First-principles data

AmIF (space group P4/nmm, No. 129) by r2SCAN+rVV10 => CBM effective mass 0.75 m0
LuYO3 (space group P6_3/mmc, No. 194) by r²SCAN => CBM effective mass 0.45 m0